Simulation summary

Q: What does HSE06 hybrid DFT give for the chalcopyrite MgSiP$_2$(101) surface (#122) (terminated by half a layer of P, with Mg beneath, from the bulk band edges)?
A: The ionization energy is 5.33 eV.

Q: What does r2SCAN with HSE06 band edges give for a native zirconium interstitial in rhombohedral Cu$_4$Zr$_7$S$_{16}$ (#160)?
A: The (4+/3+) CTL above the VBM is 0.97 eV, the (4+/3+) CTL below the CBM is 0.12 eV, the (3+/2+) CTL above the VBM is 1.02 eV, the (3+/2+) CTL below the CBM is 0.07 eV, the (2+/+) CTL above the VBM is 1.06 eV and the (2+/+) CTL below the CBM is 0.03 eV.

Q: What does HSE06 hybrid DFT give for the orthorhombic TlAgTe(001) surface (#62) (Tl-terminated, with Te beneath, from the bulk band edges)?
A: The E$_{vac}$ − E$_{CBM}$ is 3.25 eV.

Q: What does r2SCAN with HSE06 band edges give for S vacancy in Ag2ZnSiS4 (Pmn21) (site 2a at 0 0.39 0.85)?
A: The unpaired electron count at charge +2 is 0.00, the unpaired electron count at charge 0 is 0.00, the unpaired electron count at charge -1 is 1 and the unpaired electron count at charge -2 is 0.00.